Calculations on hexagonal NbAu2 (10-10) [P6/mmm] (12.0 Å film) with LDA yield a work function Φ of 5.6 eV.
Calculations on tetragonal Nb3Ru4Cu (100) [I4/mmm] (4.4 Å film) with HISS yield a work function Φ of 4.6 eV.
With rMS-RPBEl, we obtain for rhombohedral MnNiSe3 (10-11) [R-3] (10.1 Å film) (remark: doubtful) a work function Φ of 5.0 eV.
With HSE06, we obtain for a (11-20) slab of YCuP (about 8 Å thick (on the ordered crystal's own axes), with Ag for the outermost Cu) a work function Φ of 4.2 eV.
With LDA, we obtain for tetragonal TaMo2 (110) [P4/mmm] (6.7 Å film) a work function Φ of 4.9 eV.
Calculations on a (001) film of MoNi2 (about 8 Å thick ({0001} on the underlying hexagonal axes), with Pt for the outermost Ni) with GAM yield a work function Φ of 5.1 eV.
With HSE06, we obtain for the (11-20) surface of Zr4GaSnC2 [P-6m2] (8.3 Å film) a work function Φ of 3.1 eV.
With PBEsol, we obtain for the (110) surface of Nb4W3Mo4 [C2/m] (4.4 Å film) a work function Φ of 4.3 eV.